Calculated properties

HSE06@PBE predicts that ZnMg2O3 (space group P-3m1) (+0.5% biaxial strain in the (11-20) plane) has a calculated energy band gap of 4.89 eV. HSE06@PBE gives HfAl2PbO6 (space group Imm2) a calculated energy band gap of 4.48 eV.